{"formula": "the gas-phase dissociative ionization e⁻ + GeMe3(tBu) → GeMe2(tBu)⁺ + CH3 + 2 e⁻", "xc": "PBE0-D3(BJ)//ωB97X-D3(BJ)", "remark": "not checked against measurements", "thermochemical threshold energy at 0 K [eV]": 9.43}
{"formula": "gas-phase reaction Zr(NHMe)(OMe)3 → Zr(OMe)3 + NHMe", "xc": "PBE0-D3(BJ)", "remark": "not checked against measurements", "bond dissociation enthalpy at 298 K [kJ/mol]": 360.7, "reaction entropy at 298 K and 1 bar [J/(mol K)]": 176}
{"formula": "Na on W's site in amorphous W4N", "case": "mean over sites", "xc": "r²SCAN", "remark": "not checked against measurements; a learned potential made the glass", "substitution energy (against bulk Na and bulk W) [eV]": 2.85}
{"formula": "bare Co(0001)", "case": "C atom (in C7H10Pt; bonded to 3 H and C) of reacted Pt(MeCp)Me3 (split into C7H10Pt (on Co) and 2 × CH3 (on Co)), coverage 1.19 per nm²", "xc": "PBEsol ΔSCF on r²SCAN+rVV10 geometries", "remark": "its lab check passed, but had no case like this; other products may be lower; the hole is probably overscreened in this small cell; a charge-transfer final state, so the main line may lie higher", "core-level C 1s binding energy (from the Fermi level, calibrated to one measured line) [eV]": 285.18}
{"formula": "reaction Ti(N(CH3)2)3(Cp)* → Ti(N(CH3)2)2(Cp)* + N(CH3)2* on Al-terminated γ-TiAl(110)", "xc": "optB88-vdW//rev-vdW-DF2", "remark": "the same calculation in rev-vdW-DF2 missed its lab check", "activation barrier from the adsorbed reactant [eV]": 0.68, "energy of the transition state relative to the gas-phase reactant [eV]": -0.51}
{"formula": "monoclinic HfO2", "sg": "P21/c", "case": "vacancy of O next to a vacancy of O, charge -1, spin 1/2, on the O site with 4 Hf at a mean 2.20 Å and the O site with 4 Hf at a mean 2.20 Å, about Ci symmetry, nucleus: Hf with 7 O at 2.04 to 2.24 Å, 4.05 Å from the atom with the most spin, mean of 2 alike", "xc": "PBEsol on HSE06 geometries", "net spin on the atom (in its Voronoi cell) [electrons]": 0.003}
{"formula": "the gas-phase dissociation SnH2Cl → SnHCl + H", "xc": "r²SCAN-D4//ωB97X-D3(BJ)", "remark": "not checked against measurements", "bond dissociation energy at 0 K [eV]": 1.69}
{"formula": "gaseous Mo(NtBu)(OH)2", "case": "name: (tert-butylimido)dihydroxomolybdenum", "xc": "ωB97M-V//ωB97X-D3(BJ)", "Mo 4d share of the extra electron's orbital in the relaxed anion [%]": 60, "Mo 5s share of the extra electron's orbital in the relaxed anion [%]": 35, "root-mean-square radius of the extra electron's orbital in the relaxed anion [Å]": 1.8}
{"formula": "a free-standing (112) film of 8 cation layers cut from tetragonal (P42/nmc) ZrO2", "case": "indexed on a 3.6 × 3.6 × 5.2 Å cell, with 3 × (O replaced by 2 F) on each face per 37 Å² cell", "xc": "r²SCAN+rVV10", "remark": "not checked against measurements; it may have no barrier to the lower form; only metastable", "spacing between cation layers 1 and 2 (counted from the surface, mean of both faces) [Å]": 1.736, "spacing between cation layers 2 and 3 (counted from the surface, mean of both faces) [Å]": 1.973, "spacing between cation layers 3 and 4 (counted from the surface, mean of both faces) [Å]": 1.816, "spacing between cation layers 4 and 5 (counted from the surface, mean of both faces) [Å]": 1.825}
{"formula": "amorphous phase of In-Ga-Zn-O with 4:2:3 cation stoichiometry", "case": "In atom (bonded to 6 O; 3.71 Å from the defect) at an O vacancy holding one H (charge -1; as H on metal; the missing O was bonded to 3 In and 1 Zn; nearest metals In at 1.9 Å, In at 2.2 Å, In at 2.2 Å, In at 2.4 Å and Zn at 2.9 Å)", "xc": "HSE06 on r²SCAN geometries", "remark": "such values missed their lab check, which had only other elements; a learned potential made the glass; it may ionize in a larger cell; metals trap two of the electrons, and in HSE06 such forms are almost never as stable as charge +1", "quadrupole coupling C_Q of ¹¹⁵In [MHz]": 66}
{"formula": "BPSG with an atomic ratio B:P:Si = 3:2:14 (modeled as Si28B6P4O75)", "case": "reaction P=O + NH3 → P(NH2)-OH of one molecule with one P=O bond, at one 1.45 Å bond picked as typical, with the attacked P bonded to O at 1.45, O at 1.56, O at 1.57 and O at 1.58 Å, and the double bond's O to 1 P", "xc": "r²SCAN+rVV10", "remark": "this method missed its lab check on reaction energies; the glass is a bond-switching model", "reaction energy (from the free gas and the empty glass, negative if favourable) [eV]": 0.56}
{"formula": "amorphous phase of In-Ga-Zn-O with 10:1:1 cation stoichiometry", "case": "O atom (bonded to 4 In at 2.21 to 2.23 Å), defect-free, quenched sample 4", "xc": "r²SCAN with semicore states", "remark": "such values missed their lab check; a learned potential made the glass", "quadrupole coupling C_Q of ¹⁷O [MHz]": 2.57}
{"formula": "copper dialuminide", "sg": "I4/mcm, no. 140", "case": "P interstitial (P(i)), most stable site, P next to 4 Al, P taken from P2 gas", "xc": "r²SCAN", "remark": "not checked against measurements", "solution energy (without zero-point energy) [eV]": 0.12, "solution energy (with zero-point energy) [eV]": 0.15}
{"formula": "bare Mo(110) surface", "case": "reaction MoCl5 → MoCl4* + Cl* at a full inhibitor layer of acetic acid (bound by AcOH → C2H3O* + O* + ½ H2; 3.9 per nm²), 1.54 nm² cell", "xc": "optB88-vdW//r²SCAN+rVV10", "remark": "not checked against measurements; from a constrained structure, not a true saddle", "transition-state energy (relative to the separated reactants) [eV]": -2.15}
{"formula": "reaction intermediate of HfF4 + AlH(CH3)2 → HfHF3 + Al(CH3)2F (ligand exchange, gas phase)", "case": "singlet, with both the old and the new bonds", "xc": "ωB97X-D3(BJ)", "Al-F distance (bond that the reaction forms) [Å]": 1.83, "Al-F Mayer bond order (bond that the reaction forms)": 0.57}
{"formula": "the reaction Rh(EtCp)(chd)* → Rh(cyclo[C(CHCH3)CHCHCHCH])(chd)* + H* on Rh(211)", "case": "chd: 1,3-cyclohexadiene", "xc": "RPBE//rev-vdW-DF2", "remark": "this method puts whole depositions too far uphill", "reaction energy (each species adsorbed separately) [eV]": -1.24}